With r2SCAN+rVV10, we obtain for Pb<sub>2</sub>GeS<sub>4</sub> [P2<sub>1</sub>/c, monoclinic] an average QTAIM atomic volume of Pb of 25.7 Å³, an average QTAIM atomic volume of Ge of 12.6 Å³ and an average QTAIM atomic volume of S of 28.6 Å³. With r2SCAN+U, we obtain for Li<sub>4</sub>CuMn<sub>3</sub>(PO<sub>4</sub>)<sub>4</sub> [Pm, monoclinic] a site-averaged Cu spin moment (incl. induced contributions) of 1 Bohr magnetons. With r2SCAN+rVV10, we obtain for Ba<sub>8</sub>AgAs<sub>5</sub> [I-4, tetragonal] an average QTAIM atomic volume of Ba of 29.4 Å³, an average QTAIM atomic volume of Ag of 40.8 Å³ and an average QTAIM atomic volume of As of 43.5 Å³. With r2SCAN+rVV10, we obtain for BaAgS<sub>5</sub> [C2/c, monoclinic] a mean Bader charge on silver atoms of 0.42 e, a mean Bader charge on barium atoms of 1.52 e and a mean Bader charge on sulfur atoms of -0.39 e. Calculations on V<sub>3</sub>Cr<sub>2</sub>Ru [P4/mmm, tetragonal] with r²SCAN yield an E<sub>f</sub> of -0.19 eV/atom. Calculations on Mg<sub>2</sub>GaAl<sub>2</sub> [Cmmm, orthorhombic] with r²SCAN yield a mean Bader charge on magnesium atoms of 1.50 e, a mean Bader charge on gallium atoms of -1.48 e and a mean Bader charge on aluminum atoms of -0.76 e. Calculations on Y<sub>2</sub>Ir<sub>5</sub>AlB<sub>2</sub> [P4/mbm, tetragonal] with r²SCAN yield a DOS at E<sub>F</sub> of 0.18 per eV per atom. Calculations on Li<sub>2</sub>BeCl<sub>4</sub> [Pnma, orthorhombic] with HSE yield a calculated band gap of 7.82 eV.